Computed values

Compound & Symmetry & Method & Result \\
\hline
Ga2RhSc & Cmcm, No. 63 & r2SCAN meta-GGA & interband ε2 (3 eV) 12; interband ε2 (5 eV) 9.0 \\
La2Ca4As3O2 & I4/mmm, No. 139 & r2SCAN meta-GGA & interband ε2 (3 eV) 6.8; interband ε2 (5 eV) 7.9 \\
Zn16CuHf2 & R3m, No. 160 & r2SCAN meta-GGA & interband ε2 (0.5 eV) 66; interband ε2 (0.75 eV) 57; interband ε2 (1 eV) 40; interband ε2 (1.25 eV) 29; interband ε2 (1.5 eV) 24; interband ε2 (2 eV) 27 \\
ZnRu2La6 & C2/m, No. 12 & r2SCAN meta-GGA & interband ε2 (3 eV) 13; interband ε2 (5 eV) 6.8 \\